C12H11NO3S2 in P-1 by r2SCAN with spin–orbit coupling → valence spin splitting 0.00 meV, valence spin splitting coefficient α 0.00 eV Å, conduction spin splitting 0.00 meV, conduction spin splitting coefficient α 0.00 eV Å